Calculated properties

1. rutile MgF2 in P42/mnm, interstitial Si: HSE (remark: the guest may have taken a host atom's site) d_NN(Si–F) at q = -1 1.73 Å